{"compound": "Zn3Cd2HgS6", "space_group": "Pm, monoclinic", "method": "MS2", "ΔH_mix relative to Cd5HgS6 (Pm) and Zn5HgS6 (Pm) [meV/atom]": 7.776}